HSE12s predicts that TaNbPd3 [Cmcm] has a mean atomic volume of 15.8 Å³ per atom.
AM05 gives MoNbAl6 [C2/m] a density of electronic states g(E) within roughly 0.2 eV on either side of the Fermi level of 0.342 states/eV per atom, a spin polarisation of the electronic states near the Fermi level of 19.17 % and a maximum atom-resolved spin moment of 0.315 μ_B.